At the r²SCAN0 level, SZO (space group Cmcm, #63) shows a calculated bandgap energy of 6.21 eV.
At the revM06 level, GaAl₅P₅As (space group P3m1, #156) shows a calculated lowest direct bandgap of 4.125 eV.
According to LDA, WPt₂Co (space group Cmcm, #63) (6 GPa) has a volume of 13.3 Å3/atom.
According to HSEsol, a two-dimensional (2D) nanosheet of In₂TeSe has a calculated bandgap energy of 1.89 eV.
According to HSE06, NdBi₂O₄Cl (space group P4/mmm, #123) (remark: doubtful) has a calculated bandgap energy of 2.07 eV.
At the GGA-PBEsol level, Ti₂TaMoC₃ (space group P1̄, #2) shows a density of states within about 0.4 eV of the Fermi energy of 0.427 states/eV per atom.
According to GGA-PBEsol, RhCu2Al4 (space group Cmmm) has a density of states within about 0.2 eV of the Fermi energy of 0.248 states/eV per atom, a Hill shear modulus of 85.48 GPa, a VRH Young's modulus of 212.9 GPa, a Poisson's ratio ν_H in the Hill approximation of 0.245, an isotropic aggregate V_P of 6.694 km/s and a polycrystalline shear wave velocity of 3.888 km/s.
At the r²SCAN-L level, HgZn5S4Te2 (space group R3) shows an electron effective mass of 0.15 m_e.
According to N12, HfZr₄C₄As (space group I4/mmm, #139) has a volume of 13.8 Å3/atom.
According to r²SCAN, MgCuSb (space group P6₃/mmc, #194) has a density of states within about 0.2 eV of the Fermi energy of 0.113 states/eV per atom.
According to r²SCAN, Fe₄CoRh (space group F4̄3m, #216) has a volume of 12.5 Å3/atom.
According to AM05, Ba₂CuNi₃P₈ (space group P4̄m2, #115) has a density of states within about 0.4 eV of the Fermi energy of 0.318 states/eV per atom.
At the r²SCAN+rVV10 level, Ni₂CuAl₄ (space group I4/mmm, #139) shows a density of states within about 0.2 eV of the Fermi energy of 0.332 states/eV per atom.
At the HLE17 level, K2TlPO4 (space group Imm2) (+1.5% biaxial strain in the (001) plane, other dimensions held) (remark: doubtful) shows a directionally averaged hole effective mass (harmonic mean) of 1.937 m_e.
At the QSGW level, GeSiO₄ (space group Cmmm, #65) (at the lattice parameters of SnSiO₄) shows a calculated bandgap energy of 4.82 eV.
According to SCAN+rVV10, PN₂Br₅ (space group P1, #1) has a formation energy of -0.40 eV atom⁻¹.